tetragonal V$_5$Ru (space group P4/mmm, No. 123) was studied in PBEsol, where its formation energy per atom equals -0.20 eV/atom.
Within r²SCAN, Ag2BeGeSe4 (space group Ama2) (remark: doubtful: it includes the strain energy of another functional's geometry) is found to have a formation energy per atom of -0.28 eV/atom.
tetragonal Sc$_3$Co$_2$Zn (space group P4/mmm, No. 123) was studied in PBEsol (remark: not the ground state; doubtful), where its formation energy per atom equals -0.37 eV/atom.
trigonal GaAl$_3$N$_3$Sb (space group P3m1, No. 156) was studied in HSE06 (remark: doubtful: it includes the strain energy of another functional's geometry), where its formation energy per atom equals -0.97 eV/atom.
Within HSE06, tetragonal NbW$_2$Re$_4$ (space group I4mm, No. 107) (remark: doubtful: it includes the strain energy of another functional's geometry) is found to have a formation energy per atom of 0.03 eV/atom.
hexagonal Ca$_3$Ag$_3$As$_2$Sb (space group P-62m, No. 189) was studied in MS1, where its formation energy per atom equals -0.81 eV/atom.
Within r²SCAN, monoclinic Ti$_3$Pt$_2$NiSi$_3$ (space group Cm, No. 8) is found to have a formation energy per atom of -0.96 eV/atom.
Within PBEsol, monoclinic HgAsP (space group C2, No. 5) is found to have a formation energy per atom of 0.09 eV/atom.